Calculations on Pt8V in #139 (compare: elements) with DFT (PBEsol) yield a V0 (PBEsol) of 14.72 Å³/atom, an E_f (PBEsol) of -0.285 eV per atom and a PBEsol max. site moment of 0.00 μ_B.
With DFT (r2SCAN), we obtain for Fe26Mn3 in #160 a bulk modulus K of 149 GPa.